First-principles data

According to MVS, Cl substituting for C (Cl_C) (site 2 of 3) in Ti8C5 (R-3m, No. 166) (with 20% chlorine) has a near-Fermi-level density of states (DOS, window half-width ≈ 0.4 eV) of 0.491 states/eV per atom. At the OFR2 level, ScTe (P63/mmc, No. 194) shows a near-Fermi-level density of states (DOS, window half-width ≈ 0.4 eV) of 0.691 states/eV per atom. According to r2SCAN meta-GGA, a neutral O vacancy (V_O) (next to 3 Y and 1 Zr) in ZrY6O12 (R-3, No. 148) (38 atoms per supercell) has a near-Fermi-level density of states (DOS, window half-width ≈ 0.4 eV) of 0.636 states/eV per atom. According to SOGGA, Fe substituting for Mn (Fe_Mn) (15-fold site) in Mn5Si3 (P63/mcm, No. 193) (1-in-20 replacement) has a near-Fermi-level density of states (DOS, window half-width ≈ 0.4 eV) of 1.173 states/eV per atom. At the HSE06 hybrid DFT level, Pt (Fm-3m, No. 225) shows a near-Fermi-level density of states (DOS, window half-width ≈ 0.4 eV) of 1.216 states/eV per atom. According to r2SCAN meta-GGA, Au substituting for Cu (Au_Cu) in CuAg3 (P4/nmm, No. 129) (with 25% gold) has a near-Fermi-level density of states (DOS, window half-width ≈ 0.4 eV) of 0.263 states/eV per atom. At the optB88-vdW level, Pt substituting for Ta (Pt_Ta) in TaS2 (R-3m, No. 166) (with 25% platinum) shows a near-Fermi-level density of states (DOS, window half-width ≈ 0.4 eV) of 0.392 states/eV per atom. According to v2-sregTM, NiPdPtCo (I-4m2, No. 119) has a near-Fermi-level density of states (DOS, window half-width ≈ 0.4 eV) of 1.059 states/eV per atom, a degree of spin polarisation around EF of -53.54 % and a largest atomic spin magnetic moment of 1.959 μ_B. According to HSE06 hybrid DFT, a neutral Ag-on-Te antisite (Ag_Te) in AgSc6Te2 (P-62m, No. 189) (27 atoms per supercell) has a near-Fermi-level density of states (DOS, window half-width ≈ 0.4 eV) of 0.827 states/eV per atom. According to DFT (PBEsol), a neutral Ti-on-Co antisite (Ti_Co) in CoTi2 (I4/mcm, No. 140) (24 atoms per supercell) has a near-Fermi-level density of states (DOS, window half-width ≈ 0.4 eV) of 1.397 states/eV per atom. At the r2SCAN+rVV10+SOC level, AuNiTe4 (P2/m, No. 10) shows a near-Fermi-level density of states (DOS, window half-width ≈ 0.4 eV) of 0.516 states/eV per atom. At the TM level, Hf substituting for Zr (Hf_Zr) (site 3 of 3) in Zr5ScN6 (C2/m, No. 12) (1-in-15 replacement) shows a near-Fermi-level density of states (DOS, window half-width ≈ 0.4 eV) of 0.306 states/eV per atom. At the DFT (PBEsol) level, Ba2PdCuN (P4/mmm) shows a near-Fermi-level density of states (DOS, window half-width ≈ 0.4 eV) of 0.300 states/eV per atom. According to r2SCAN meta-GGA, Ag substituting for Cu (Ag_Cu) in CuCo2Nb (Fm-3m, No. 225) (1-in-8 replacement) has a near-Fermi-level density of states (DOS, window half-width ≈ 0.4 eV) of 0.513 states/eV per atom. According to DFT (PBEsol), NaRuBi2O6 (R3) has a near-Fermi-level density of states (DOS, window half-width ≈ 0.4 eV) of 0.498 states/eV per atom. According to BLYP, Hf substituting for Ti (Hf_Ti) in Bi4Ti (C2/c, No. 15) (1-in-6 replacement) has a near-Fermi-level density of states (DOS, window half-width ≈ 0.4 eV) of 0.682 states/eV per atom. According to DFT-LDA, Ta substituting for Pt (Ta_Pt) in fluorite-type Sn2Pt (1-in-8 replacement) has a near-Fermi-level density of states (DOS, window half-width ≈ 0.4 eV) of 0.434 states/eV per atom. At the r2SCAN+rVV10+SOC level, a neutral Ga vacancy (site 7 of 8) in Ga4N3As (Pm) (32-atom cell) shows a near-Fermi-level density of states (DOS, window half-width ≈ 0.4 eV) of 0.092 states/eV per atom. At the r2SCAN meta-GGA level, neutral H in an interstitial position (H_i) in Al4Zn3Sr2Si (P-4m2, No. 115) (30 atoms per supercell) shows a near-Fermi-level density of states (DOS, window half-width ≈ 0.4 eV) of 0.284 states/eV per atom. According to HSE06 hybrid DFT, Sn substituting for In (Sn_In) in In2Cu3PdZr2 (P-4m2, No. 115) (1-in-8 replacement) has a near-Fermi-level density of states (DOS, window half-width ≈ 0.4 eV) of 0.215 states/eV per atom. According to HSEsol, Al substituting for Sn (Al_Sn) in Sn2In4Au3 (P-3m1, No. 164) (1-in-8 replacement) has a near-Fermi-level density of states (DOS, window half-width ≈ 0.4 eV) of 0.277 states/eV per atom. At the DFT (PBEsol) level, Pb substituting for As (Pb_As) in Pd3As (P1, No. 1) (1-in-8 replacement) shows a near-Fermi-level density of states (DOS, window half-width ≈ 0.4 eV) of 0.444 states/eV per atom. At the HISS level, Sn2CoZr6 (P-62m, No. 189) (remark: doubtful: a missing or small moment may come from starting with too little spin, or none) shows a near-Fermi-level density of states (DOS, window half-width ≈ 0.4 eV) of 0.681 states/eV per atom. At the MS0 level, Ni3PtGe4 (Pm, No. 6) shows a near-Fermi-level density of states (DOS, window half-width ≈ 0.4 eV) of 0.317 states/eV per atom. According to HSE06 hybrid DFT, a neutral Cl vacancy (V_Cl) in PdPbCs2Cl6 (Fm-3m, No. 225) (40 atoms per supercell) has a near-Fermi-level density of states (DOS, window half-width ≈ 0.4 eV) of 0.293 states/eV per atom. At the r2SCAN meta-GGA level, a neutral Ge-on-Si antisite in Zr2Cu2GeSiP2 (P-4m2) (32-atom cell) shows a near-Fermi-level density of states (DOS, window half-width ≈ 0.4 eV) of 0.148 states/eV per atom. According to r2SCAN meta-GGA, a neutral Al vacancy (V_Al) (next to 8 Al and 2 Rh) in Al11RhLa (P-1, No. 2) (26 atoms per supercell) has a near-Fermi-level density of states (DOS, window half-width ≈ 0.4 eV) of 0.374 states/eV per atom. At the r2SCAN meta-GGA level, Ti substituting for Sc (Ti_Sc) in ZrSc4 (C2/m, No. 12) (1-in-24 replacement) shows a near-Fermi-level density of states (DOS, window half-width ≈ 0.4 eV) of 1.458 states/eV per atom. According to HSE06 hybrid DFT, SnPd3 (I4/mmm, No. 139) has a near-Fermi-level density of states (DOS, window half-width ≈ 0.4 eV) of 0.282 states/eV per atom. According to r2SCAN+rVV10, Y4Ga3Al (Pmm2) has a near-Fermi-level density of states (DOS, window half-width ≈ 0.4 eV) of 0.714 states/eV per atom. According to r2SCAN+D3(BJ)-ATM, Cl substituting for Se (site 4 of 5) in Mo4ReS5Se5 (P1) (1 in 10) (remark: doubtful: the cells may differ in a second way, such as a distortion that only some of them made, so their differences needn't come from the stated change) has a near-Fermi-level density of states (DOS, window half-width ≈ 0.4 eV) of 0.296 states/eV per atom, a degree of spin polarisation around EF of -0.43 %, a total spin moment ms of the cell of 1.149 μ_B and a largest atomic spin magnetic moment of 0.581 μ_B. According to AM05, rock-salt NbC has a near-Fermi-level density of states (DOS, window half-width ≈ 0.4 eV) of 0.386 states/eV per atom.